Simulation summary

Calculations on the etch step (*Si)2(*SiF)SiF + HF(g) → (*Si)2SiF2 + *SiHF (HF breaking the Si-Si dimer bond; biaxially strained by +2%) on silicon (100) surface in the 2×1 reconstruction with one fluorine atom at each end of every dimer (cell area 1.23 nm²) with transition-state theory on HSE06-D3(BJ)//r2SCAN+rVV10 with a ωB97M-V cluster correction (remark: r2SCAN+rVV10 missed its lab check on barriers) yield a log10 of the rate of crossing the barrier in s⁻¹ (from the gas at 1 Torr, per free site, 25 °C) of -17.6, a log10 of the rate of crossing the barrier in s⁻¹ (from the gas at 1 Torr, per free site, 250 °C) of -8.7, a log10 of the rate of crossing the barrier in s⁻¹ (from the gas at 1 Torr, per free site, 600 °C) of -3.8, a log10 of the rate constant of crossing the barrier in s⁻¹ (from the adsorbed state, 25 °C) of -12.0 and a log10 of the rate constant of crossing the barrier in s⁻¹ (from the adsorbed state, 250 °C) of -1.5.
With transition-state theory on HSE06-D3(BJ)//r2SCAN+rVV10, we obtain for the etch step (*O)3Si(OCH3) + HF(g) → (*O)2SiF(OCH3) + *OH (HF breaking the Si-O back bond) on low-cristobalite SiO2(101) carrying 4.9 single silanol (≡Si–OH) sites per nm² (cell area 1.63 nm²) (remark: r2SCAN+rVV10 missed its lab check on barriers) a log10 of the rate of crossing the barrier in s⁻¹ (from the gas at 1 Torr, per free site, 250 °C) of -7.1, a log10 of the rate of crossing the barrier in s⁻¹ (from the gas at 1 Torr, per free site, 600 °C) of -3.3, a log10 of the rate constant of crossing the barrier in s⁻¹ (from the adsorbed state, 25 °C) of -15.3, a log10 of the rate constant of crossing the barrier in s⁻¹ (from the adsorbed state, 250 °C) of -3.3 and a log10 of the rate constant of crossing the barrier in s⁻¹ (from the adsorbed state, 600 °C) of 3.1.
Calculations on the reaction Si2H6(g) → Si2H5* + H* (dissociative adsorption) at the two atoms of one dimer (bare Ge and bare Ge) on Si(001)-(2×1) with all other surface sites capped by H (2.36 nm² supercell) with transition-state theory on r2SCAN+rVV10 (remark: this method missed its lab check on barriers) yield a log10 of the rate of crossing the barrier in s⁻¹ (from the gas at 1 Torr, per free site, 400 °C) of 1.5, a log10 of the rate of crossing the barrier in s⁻¹ (from the gas at 1 Torr, per free site, 600 °C) of 1.6, a log10 of the rate of crossing the barrier in s⁻¹ (from the gas at 1 Torr, per free site, 800 °C) of 1.8, a log10 of the rate of crossing the barrier in s⁻¹ (from the gas at 1 Torr, per free site, 1000 °C) of 1.9, a log10 of the rate constant of crossing the barrier in s⁻¹ (from the adsorbed state, 400 °C) of 9.2 and a log10 of the rate constant of crossing the barrier in s⁻¹ (from the adsorbed state, 600 °C) of 9.9.